At the r2SCAN+rVV10 level, the reaction N-H* + SiMe3(NC4H8) → N-SiMe3* + pyrrolidine (first ligand exchange) on (0001) surface of β-Si₃N₄ covered by 6.0 NH₂ and 6.0 NH per nm² (surface supercell of 1.50 nm²) shows a length of the new Si-N bond in the product of 1.72 Å. At the harmonic transition-state theory on RPBE//rev-vdW-DF2 level, the surface dissociation step CH₂NH₂* + * → CHNH₂* + H* on Co/Si-terminated CoSi(100) (remark: the barrier may be too low, as DFT didn't follow the whole path) shows a log10 of the forward rate constant in s⁻¹ (200 °C) of 4.7, a log10 of the forward rate constant in s⁻¹ (300 °C) of 6.4, a log10 of the forward rate constant in s⁻¹ (400 °C) of 7.6 and a log10 of the backward rate constant in s⁻¹ (300 °C, per site at unit coverages) of 8.7. At the ωB97M-V/SMD//B3LYP-D4 level, the aqueous oxidation of the Si-Ge bond of Si(GeH3)(OH)2-GeH3 (a cluster model of SiGe) by H2O2 with HF (3 further explicit waters, etchant at 1 mol/L, its parts already together, multistep oxidation) (remark: this method missed its lab check; ωB97M-V's barriers for Ge and SiGe are far above those from measured etch rates) shows a Gibbs energy barrier at 25 °C (largest rise from the reactants or any minimum reached first) of 92.1 kJ/mol and a log10 of the Eyring rate per bond in s⁻¹ (25 °C, 1 mol/L of preassociated etchant) of -3.3. At the r2SCAN+rVV10 level, a (111) superlattice of perovskite SrTiO3 and CaZrO3 (2 and 2 cation planes in turn, stress-free) (remark: not checked against measurements) shows an energy relative to 0.5 perovskite SrTiO3 + 0.5 perovskite CaZrO3 of 133.0 meV per formula unit. According to r²SCAN, Cu(F) Σ11 (113)/[1-10] symmetric tilt grain boundary, fcc Cu host with F at the boundary (0.85 nm² per solute atom) (remark: only its sign was checked against measurements) has a Rice-Wang change in the work of separation per solute atom (negative if embrittling) (solute at its most stable site on either fracture surface) of -2.32 eV and a change in the work of separation per area (solute at its most stable site on either fracture surface) of -0.44 J/m². According to HSE06 on r2SCAN geometries, an O atom (bonded to 3 Ga; 3.03 Å from the defect) at interstitial H (charge +1; as a hydroxyl; nearest metals Ga at 2.4 Å, Ga at 2.5 Å, Ga at 2.5 Å, Ga at 2.7 Å and Ga at 2.8 Å) in amorphous Ga2O3 (remark: such values missed their lab check; a learned potential made the glass) has a quadrupole coupling C_Q of ¹⁷O of 5.81 MHz. At the r2SCAN-D4/SMD//B3LYP-D4 with no outer waters level, the aqueous conversion of [Hg(C3H4N2)(H2O)5]²⁺ (distorted octahedral, singlet, ligand bound by 1 ring N, protonated at ring N) to [Hg(C3H4N2)(H2O)2]²⁺ (T-shaped, singlet, ligand bound by 1 ring N, protonated at ring N) (balanced by liquid water; ligand, in any protonation state: imidazole) (remark: not checked against measurements) shows a standard Gibbs energy change at 25 °C of 9.4 kJ/mol. According to harmonic transition-state theory on r2SCAN+rVV10//rev-vdW-DF2, MoO(OH)Br₂* dissociation into MoOBr₂* and OH* on Mo(321) (remark: the same calculation in rev-vdW-DF2 missed its lab check on barriers; a pose with a barely broken bond is lower; further bonds break past the saddle) has a log10 of the backward rate constant in s⁻¹ (300 °C, per site at unit coverages) of 5.8. At the r2SCAN ΔSCF level, a H–F defect pair (Hᵢ–Fᵢ) in zinc-blende SiGe (an ordered alloy, charge 0, atom: Ge with 1 H at 1.59 Å and 3 Si at 2.38 Å, 1.6 Å from the defect) (remark: such values missed their lab check; one k-point can split like atoms by about 0.3 eV) shows a core-level Ge 2p binding-energy shift (relative to the perfect crystal) of 0.36 eV, an initial-state part of the Ge 2p shift (relative to the perfect crystal) of 0.33 eV and a final-state (screening) part of the Ge 2p shift (relative to the perfect crystal) of 0.03 eV. According to DD-r2SCAN, an interstitial H atom (Hᵢ) in hexagonal La₂O₃ (P-3m1, no. 164) (most favourable atomic arrangement for each defect charge) (remark: not checked against measurements) has a relaxation volume (charge -1, Fermi level at the valence band top) of 2.9 Å³, a relaxation volume (charge -1, Fermi level at the conduction band bottom) of 2.5 Å³, a slope of the formation energy with tensile biaxial strain in the (001) plane (charge -1, Fermi level at the valence band top) of -96 meV/% and a slope of the formation energy with tensile strain under uniaxial stress along [100] (charge -1, Fermi level at the valence band top) of -18 meV/%. At the r2SCAN+rVV10 level, antipolar orthorhombic (Pbca) Hf0.5Zr0.5O2 with Sn on 6.25% of the cation sites (stress-free, one quasi-random Hf15Zr15Sn2O64 cell) shows an effective coordination number of O of 3.5 and a mean bond length of O of 2.139 Å. According to r²SCAN, an In atom (bonded to 6 O; 3.23 Å from the defect) at interstitial H (charge -1; as H on metal; nearest metals In at 1.9 Å, In at 2.0 Å, In at 2.7 Å, Zn at 2.9 Å and In at 3.2 Å) in amorphous In-Ga-Zn oxide (In:Ga:Zn = 3:1:1) (remark: not checked against measurements; a learned potential made the glass; usually not the lowest form at this charge; includes a lasting rearrangement of the glass; without the cell's charged background, about 0.2 eV higher per unit of positive charge; with the core hole its sign may differ) has an initial-state In 1s binding-energy shift (relative to its element's mean in the defect-free film) of 0.15 eV and an initial-state In 1s binding-energy shift (relative to the same atom without the defect) of 0.12 eV.